Calculated properties

- Ca(110)/KErTe₂(101̄4): r2SCAN+rVV10 (remark: this method failed a lab check: work of separation) work of separation per unit area 0.54 J m-2
- B(112̄0)/ZnSe(110): r2SCAN+rVV10 work of separation per unit area 1.27 J m-2, shortest nearest-neighbor distance across the interface 1.97 Å, interface dipole barrier -1.04 eV
- TiSi₂(021) [Cmcm]/cubic ZnS(110): r2SCAN+rVV10 (remark: this method failed a lab check: work of separation) work of separation per unit area 0.83 J m-2
- Nb(110) on LiTaO3(10−10) (lithium niobate structure): r2SCAN+rVV10 (remark: this method failed a lab check: a work of adhesion's change between two substrates) interface separation energy 2.07 J m-2, effective work of adhesion min(W_sep, 2γ_metal) 2.07 J m-2, contact angle θ 100 °
- WS₂(0001)/SrF₂(111): r2SCAN+rVV10 work of separation per unit area 0.27 J m-2, shortest nearest-neighbor distance across the interface 2.89 Å, interface dipole barrier 0.15 eV
- Fddd TiSi2(111) on P63/mmc MoSe2(0001): r2SCAN+rVV10 (remark: this method failed a lab check: work of separation) work of separation per unit area 0.40 J m-2
- Cu(111) on C-ended MoC(0001) (tungsten carbide structure): r2SCAN+rVV10 interface separation energy 4.50 J m-2, effective work of adhesion min(W_sep, 2γ_metal) 3.71 J m-2, contact angle θ 0 °, interfacial distance 1.48 Å
- MoP(101̄0)/Bi₄Ge₃O₁₂(100): r2SCAN+rVV10 (remark: this method failed a lab check: work of separation) work of separation per unit area 0.89 J m-2
- Zr₂Ni(101)/4H SiC(112̄0): r2SCAN+rVV10 (remark: this method failed a lab check: work of separation) work of separation per unit area 3.63 J m-2
- Sn(100) on Pd2Si(10−11) (Fe2P structure): r2SCAN+rVV10 interface separation energy 1.85 J m-2, effective work of adhesion min(W_sep, 2γ_metal) 1.19 J m-2, contact angle θ 0 °, interfacial distance 1.70 Å
- LiPd(101̄1)/PtAl(100): r2SCAN+rVV10 work of separation per unit area 2.53 J m-2, shortest nearest-neighbor distance across the interface 2.43 Å, ΔΦ (LiPd relative to PtAl) -0.88 eV
- Nb₂AlC(101̄0)/Ag₂GeS₃(100): r2SCAN+rVV10 (remark: this method failed a lab check: work of separation) work of separation per unit area 1.15 J m-2
- TiSi₂(010) [Cmcm]/Cr₅B₃(001): r2SCAN+rVV10 work of separation per unit area 6.05 J m-2, shortest nearest-neighbor distance across the interface 2.06 Å, ΔΦ (TiSi₂ relative to Cr₅B₃) -0.70 eV
- zinc-blende BN(110)/Ag₃PO₄(110): r2SCAN+rVV10 work of separation per unit area 1.11 J m-2, shortest nearest-neighbor distance across the interface 1.48 Å, interface dipole barrier 0.34 eV
- TiAl₃(101)/A15 W(110): r2SCAN+rVV10 work of separation per unit area 5.51 J m-2, shortest nearest-neighbor distance across the interface 2.53 Å, ΔΦ (TiAl₃ relative to W) 0.34 eV
- Cc Cu2SiSe3(010) on I-42d ZnGeAs2(110): r2SCAN+rVV10 work of separation per unit area 1.43 J m-2, shortest nearest-neighbor distance across the interface 2.34 Å, interface dipole barrier 0.32 eV